DFT results

rev-vdW-DF2//r²SCAN+rVV10 predicts that the reaction O-H* + HfCl4 → O-HfCl3* + HCl at a full inhibitor layer of acetic acid (bound by AcOH + OH* → C2H3O2* + H2O; 3.4 per nm²) on amorphous SiO2 with 4.1 OH per 100 Å² of surface (simulation cell cross-section 1.45 nm²) (remark: not checked against measurements; one patch of a glass that a learned potential made; the slab has a lower form) has an apparent activation energy relative to the separated reactants of 0.06 eV, an activation energy from the adsorbed state of 1.18 eV, a ΔE‡ shift of the TS level by the inhibitor (inhibited − uninhibited, best site on each) of 0.53 eV and a ΔE_rxn (separated reactants → separated products) of -0.10 eV.